Calculated properties

- RhPt5Ru4 (P4/mmm): SOGGA (remark: doubtful) density of states within about 0.2 eV of the Fermi energy 1.415 states/eV per atom
- Al4Ni2PtTi (R3m, No. 160): rMS-RPBEl density of states within about 0.2 eV of the Fermi energy 0.636 states/eV per atom
- SnPtTi (P6_3/mmc, No. 194): r²SCAN density of states within about 0.2 eV of the Fermi energy 0.780 states/eV per atom
- GdH3 (P63/mmc), +1% biaxial strain in the (0001) plane: r²SCAN density of states within about 0.2 eV of the Fermi energy 0.021 states/eV per atom, spin polarization P close to the Fermi level 90.45 %, largest atomic spin magnetic moment 6.773 Bohr magnetons, E(ε) − E(0) 1.260 meV atom⁻¹, average of the two in-plane principal stresses (tension taken as positive) 2.382 GPa
- Ge6SiC (P3m1), -3.6% biaxial strain in the (0001) plane: HSE density of states within about 0.2 eV of the Fermi energy 0.057 states/eV per atom
- In2Ca6O (Fm-3m, No. 225), +2% (110) biaxial strain, out-of-plane dimension fixed: GGA-PBEsol density of states within about 0.2 eV of the Fermi energy 1.061 states/eV per atom, E(ε) − E(0) 5.276 meV atom⁻¹, average of the two in-plane principal stresses (tension taken as positive) 1.671 GPa
- CoCaGe (P4/nmm, No. 129), at 3 gigapascals: HSE12s density of states within about 0.2 eV of the Fermi energy 0.324 states/eV per atom
- PuCl3 (P6_3/m, No. 176): GGA-PBEsol (remark: doubtful) density of states within about 0.2 eV of the Fermi energy 2.176 states/eV per atom, spin polarization P close to the Fermi level 100 %
- SnPd (Pnma, No. 62): WC density of states within about 0.2 eV of the Fermi energy 0.250 states/eV per atom
- La4O3 (I4/mmm, No. 139), (001) biaxial strain, ε = +0.5%: AM05 density of states within about 0.2 eV of the Fermi energy 0.697 states/eV per atom
- As (Pm-3m, No. 221): GGA-PBEsol density of states within about 0.2 eV of the Fermi energy 0.422 states/eV per atom, Fermi velocity averaged over the Fermi surface 16.34 10⁵ m/s
- AsTe (Fm-3m, No. 225), strained +2.4% in shear between [001] and [110]: GGA-PBEsol density of states within about 0.2 eV of the Fermi energy 0.497 states/eV per atom, Fermi velocity averaged over the Fermi surface 15.71 10⁵ m/s